First-principles data

Ca$_{2}$AsPO$_{7}$ (Cm) by r2SCAN meta-GGA => bulk over shear modulus 2.16, longitudinal sound speed 6.48 km/s, transverse sound speed 3.47 km/s, mean sound speed 3.87 km/s, Debye temperature 482 K, minimum lattice thermal conductivity 1.3 W/(m K)
MgMnP$_{2}$O$_{7}$ (P2$_{1}$/c) by r²SCAN+U => bulk over shear modulus 2.08, longitudinal sound speed 7.59 km/s, transverse sound speed 4.11 km/s, mean sound speed 4.59 km/s, Debye temperature 607 K, minimum lattice thermal conductivity 1.7 W/(m K)
CrNiAl$_{2}$ (P4/mmm) by r2SCAN meta-GGA (remark: metallic, and in good metals electrons carry most of the heat) => bulk over shear modulus 1.61, longitudinal sound speed 6.54 km/s, transverse sound speed 3.81 km/s, mean sound speed 4.23 km/s, Debye temperature 537 K, minimum lattice thermal conductivity 1.4 W/(m K)
Y$_{4}$CoSe$_{2}$S (P2/m) by r2SCAN meta-GGA (remark: metallic, and in good metals electrons carry most of the heat) => bulk over shear modulus 1.61, longitudinal sound speed 5.00 km/s, transverse sound speed 2.91 km/s, mean sound speed 3.23 km/s, Debye temperature 337 K, minimum lattice thermal conductivity 0.74 W/(m K)
La$_{3}$Au$_{2}$Sn$_{4}$ (C2/m) by r2SCAN meta-GGA (remark: metallic, and in good metals electrons carry most of the heat) => bulk over shear modulus 2.01, longitudinal sound speed 3.61 km/s, transverse sound speed 1.98 km/s, mean sound speed 2.20 km/s, Debye temperature 216 K, minimum lattice thermal conductivity 0.45 W/(m K)
CaPdIn3 (I4mm) by r2SCAN meta-GGA (remark: metallic, and in good metals electrons carry most of the heat) => bulk over shear modulus 3.48, longitudinal sound speed 3.53 km/s, transverse sound speed 1.61 km/s, mean sound speed 1.81 km/s, Debye temperature 186 K, minimum lattice thermal conductivity 0.44 W/(m K)
MgCN$_{2}$ (R$\bar{3}$m) by r2SCAN meta-GGA => bulk over shear modulus 3.46, longitudinal sound speed 7.73 km/s, transverse sound speed 3.53 km/s, mean sound speed 3.98 km/s, Debye temperature 535 K, minimum lattice thermal conductivity 1.7 W/(m K)
GdCdGa (P$\bar{6}$2m) by r2SCAN meta-GGA (remark: metallic, and in good metals electrons carry most of the heat) => bulk over shear modulus 1.42, longitudinal sound speed 4.09 km/s, transverse sound speed 2.46 km/s, mean sound speed 2.72 km/s, Debye temperature 287 K, minimum lattice thermal conductivity 0.63 W/(m K)
CuZnRhO$_{4}$ (Imma) by r2SCAN meta-GGA => bulk over shear modulus 3.14, longitudinal sound speed 6.36 km/s, transverse sound speed 3.01 km/s, mean sound speed 3.39 km/s, Debye temperature 459 K, minimum lattice thermal conductivity 1.4 W/(m K)
La2CuTiS5 (Cmc21) by r2SCAN meta-GGA => bulk over shear modulus 1.89, longitudinal sound speed 5.26 km/s, transverse sound speed 2.93 km/s, mean sound speed 3.26 km/s, Debye temperature 354 K, minimum lattice thermal conductivity 0.82 W/(m K)
Li2MnSiO4 (Pc) by r²SCAN+U => bulk over shear modulus 2.10, longitudinal sound speed 6.79 km/s, transverse sound speed 3.67 km/s, mean sound speed 4.09 km/s, Debye temperature 554 K, minimum lattice thermal conductivity 1.6 W/(m K)
NdOs$_{4}$As$_{12}$ (Im$\bar{3}$) by r2SCAN meta-GGA (remark: metallic, and in good metals electrons carry most of the heat) => bulk over shear modulus 1.63, longitudinal sound speed 5.25 km/s, transverse sound speed 3.05 km/s, mean sound speed 3.38 km/s, Debye temperature 381 K, minimum lattice thermal conductivity 0.90 W/(m K) [observed: Debye temperature = 350 K (filled skutterudite, single crystal, calorimetric, Debye plus Einstein term fit)]
BaPt$_{2}$Ge$_{2}$ (Cmcm) by r2SCAN meta-GGA (remark: metallic, and in good metals electrons carry most of the heat) => bulk over shear modulus 2.55, longitudinal sound speed 3.18 km/s, transverse sound speed 1.61 km/s, mean sound speed 1.81 km/s, Debye temperature 189 K, minimum lattice thermal conductivity 0.44 W/(m K)
C$_{5}$H$_{4}$CuO$_{4}$ (P4$_{1}$2$_{1}$2) by r²SCAN+rVV10 => bulk over shear modulus 1.44, longitudinal sound speed 3.88 km/s, transverse sound speed 2.33 km/s, mean sound speed 2.58 km/s, Debye temperature 365 K, minimum lattice thermal conductivity 1.1 W/(m K)
MnVF$_{5}$ (C2/c) by r²SCAN+U => bulk over shear modulus 2.69, longitudinal sound speed 6.03 km/s, transverse sound speed 3.01 km/s, mean sound speed 3.37 km/s, Debye temperature 424 K, minimum lattice thermal conductivity 1.2 W/(m K)
Y$_{2}$ScPd$_{3}$ (P$\bar{3}$m1) by r2SCAN meta-GGA (remark: metallic, and in good metals electrons carry most of the heat) => bulk over shear modulus 3.32, longitudinal sound speed 4.38 km/s, transverse sound speed 2.03 km/s, mean sound speed 2.29 km/s, Debye temperature 249 K, minimum lattice thermal conductivity 0.63 W/(m K)
CoPd$_{2}$ (C2/m) by r2SCAN meta-GGA (remark: metallic, and in good metals electrons carry most of the heat) => bulk over shear modulus 3.08, longitudinal sound speed 4.82 km/s, transverse sound speed 2.30 km/s, mean sound speed 2.58 km/s, Debye temperature 320 K, minimum lattice thermal conductivity 0.91 W/(m K)
ThB$_{2}$C (R$\bar{3}$m) by r2SCAN meta-GGA (remark: metallic, and in good metals electrons carry most of the heat) => bulk over shear modulus 1.44, longitudinal sound speed 6.34 km/s, transverse sound speed 3.81 km/s, mean sound speed 4.21 km/s, Debye temperature 542 K, minimum lattice thermal conductivity 1.4 W/(m K)
Y$_{3}$ScCu$_{4}$ (P4/mmm) by r2SCAN meta-GGA (remark: metallic, and in good metals electrons carry most of the heat) => bulk over shear modulus 2.04, longitudinal sound speed 4.69 km/s, transverse sound speed 2.55 km/s, mean sound speed 2.85 km/s, Debye temperature 313 K, minimum lattice thermal conductivity 0.74 W/(m K)
Ti$_{3}$AuCN (P$\bar{3}$m1) by r2SCAN meta-GGA (remark: metallic, and in good metals electrons carry most of the heat) => bulk over shear modulus 1.99, longitudinal sound speed 6.40 km/s, transverse sound speed 3.51 km/s, mean sound speed 3.92 km/s, Debye temperature 504 K, minimum lattice thermal conductivity 1.4 W/(m K)
Y$_{2}$Al$_{2}$Ge$_{3}$ (C2/m) by r2SCAN meta-GGA (remark: metallic, and in good metals electrons carry most of the heat) => bulk over shear modulus 2.13, longitudinal sound speed 4.97 km/s, transverse sound speed 2.67 km/s, mean sound speed 2.98 km/s, Debye temperature 320 K, minimum lattice thermal conductivity 0.75 W/(m K)
Mg4IrAg (C2/m) by r2SCAN meta-GGA (remark: metallic, and in good metals electrons carry most of the heat) => bulk over shear modulus 1.78, longitudinal sound speed 4.32 km/s, transverse sound speed 2.45 km/s, mean sound speed 2.72 km/s, Debye temperature 309 K, minimum lattice thermal conductivity 0.75 W/(m K)
C$_{10}$H$_{10}$N$_{2}$O$_{2}$S (Cc) by r²SCAN+rVV10 => bulk over shear modulus 3.65, longitudinal sound speed 3.32 km/s, transverse sound speed 1.49 km/s, mean sound speed 1.68 km/s, Debye temperature 232 K, minimum lattice thermal conductivity 0.76 W/(m K)
NbV$_{3}$Mo (C2/m) by r2SCAN meta-GGA (remark: metallic, and in good metals electrons carry most of the heat) => bulk over shear modulus 4.36, longitudinal sound speed 5.33 km/s, transverse sound speed 2.23 km/s, mean sound speed 2.52 km/s, Debye temperature 306 K, minimum lattice thermal conductivity 0.91 W/(m K)
CrMo$_{2}$Te$_{4}$Se$_{2}$ (R3m) by r²SCAN+rVV10 (remark: metallic, and in good metals electrons carry most of the heat) => bulk over shear modulus 1.59, longitudinal sound speed 3.35 km/s, transverse sound speed 1.96 km/s, mean sound speed 2.17 km/s, Debye temperature 225 K, minimum lattice thermal conductivity 0.49 W/(m K)
Rb$_{3}$NpO$_{4}$(OH)$_{2}$·3H$_{2}$O (C2/c) by r2SCAN meta-GGA => bulk over shear modulus 2.47, longitudinal sound speed 3.25 km/s, transverse sound speed 1.66 km/s, mean sound speed 1.86 km/s, Debye temperature 239 K, minimum lattice thermal conductivity 0.68 W/(m K)
Ti$_{4}$V (P$\bar{1}$) by r2SCAN meta-GGA (remark: metallic, and in good metals electrons carry most of the heat) => bulk over shear modulus 3.40, longitudinal sound speed 5.67 km/s, transverse sound speed 2.61 km/s, mean sound speed 2.94 km/s, Debye temperature 342 K, minimum lattice thermal conductivity 0.93 W/(m K)
Hf$_{2}$Ta$_{5}$Fe$_{6}$ (R$\bar{3}$m) by r2SCAN meta-GGA (remark: metallic, and in good metals electrons carry most of the heat) => bulk over shear modulus 1.95, longitudinal sound speed 4.60 km/s, transverse sound speed 2.54 km/s, mean sound speed 2.83 km/s, Debye temperature 339 K, minimum lattice thermal conductivity 0.88 W/(m K)
Sc2PdSi2 (C2/m) by r2SCAN meta-GGA (remark: metallic, and in good metals electrons carry most of the heat) => bulk over shear modulus 1.81, longitudinal sound speed 6.62 km/s, transverse sound speed 3.73 km/s, mean sound speed 4.15 km/s, Debye temperature 478 K, minimum lattice thermal conductivity 1.2 W/(m K)
Zr$_{4}$MoIr$_{3}$ (I4/mmm) by r2SCAN meta-GGA (remark: metallic, and in good metals electrons carry most of the heat) => bulk over shear modulus 2.61, longitudinal sound speed 4.97 km/s, transverse sound speed 2.50 km/s, mean sound speed 2.81 km/s, Debye temperature 320 K, minimum lattice thermal conductivity 0.81 W/(m K)
CaY$_{2}$Zn$_{4}$Si$_{4}$ (Immm) by r2SCAN meta-GGA (remark: metallic, and in good metals electrons carry most of the heat) => bulk over shear modulus 1.54, longitudinal sound speed 5.79 km/s, transverse sound speed 3.42 km/s, mean sound speed 3.79 km/s, Debye temperature 425 K, minimum lattice thermal conductivity 1.0 W/(m K)
BaAuSi (P2$_{1}$3) by r2SCAN meta-GGA (remark: metallic, and in good metals electrons carry most of the heat) => bulk over shear modulus 2.45, longitudinal sound speed 3.58 km/s, transverse sound speed 1.84 km/s, mean sound speed 2.06 km/s, Debye temperature 206 K, minimum lattice thermal conductivity 0.45 W/(m K)